Calculated properties

We ran OFR2 on W3Ir (Pm-3n) and found that its mean density of states in a window of roughly ±0.4 eV centred on E$_F$ is 0.962 states/eV per atom.
We ran PBEsol on K$_3$Ag$_3$Sb$_2$ (R$\bar{3}$m) (remark: doubtful) and found that its mean high-frequency relative permittivity is 9.406 and its n$_{avg}$ (long-wavelength limit, mean over directions) is 3.067.